Simulation summary

| crystal | symmetry | system | theory | remark | theoretical band-gap energy [eV] |
|---|---|---|---|---|---|
| Tl₃OAt | P6₃/mmc | (11-20) facet, slab thickness = 10.8 Å | HSE06 | - | 2.09 |
| Ag-In-Sn compound AgInSn | R3m | (11-20) facet, slab thickness = 6.7 Å | HSE06 | - | 0.00 |
| Cd₄FeOSe₄ | I-4 | - | HSE06 | doubtful | 1.12 |
| Ti-Ni-Cu compound TiNiCu₂ | - | (001)-oriented slab, film thickness ca. 10 Å, Miller indices {001} in the underlying tetragonal lattice, Al substitution at the outermost Cu positions | PBEsol | - | 0.00 |
| CoAl2Si2 | C2/m | (010) surface, 7.3 Å film | HISS | - | 0.00 |
| Ba-La-Pd-Ga compound BaLaPd₂Ga₂ | P-3m1 | - | BEEF-vdW | - | 0.00 |
| Sr-Au-Bi compound Sr₂AuBi | Fm-3m | (110) facet, slab thickness = 8.3 Å | HSE06 | doubtful: the gap is so narrow that the bands may be crossed or inverted | 0.11 |
| In₂Te₄S | C2/m | - | LDA | - | 0.67 |
| BaAcO₂I | I4mm | - | HSE06 | - | 4.41 |
| BeCdSe₂ (beryllium cadmium selenide) | Pna2₁ | (100) facet, slab thickness = 13.5 Å | HSE12s | - | 2.94 |
| Sn₄PSe₃ | I4/mmm | (100) facet, slab thickness = 5.8 Å | r2SCAN | - | 0.00 |
| Ti2WNi | P4/mmm | (110) surface, 10.9 Å film | r2SCAN | - | 0.00 |